DFT results

Calculations on the (001) face of NiCu$_3$ in Pmmn (film thickness 4.3 Å) with hybrid DFT (HSE06) yield a WF of 4.69 eV. Calculations on the (010) face of NbVSb$_4$ in Cm (film thickness 5.4 Å) with DFT (PBEsol) yield an electronic DOS in a window of about ±0.2 eV centered on the Fermi energy of 0.774 states/eV per atom.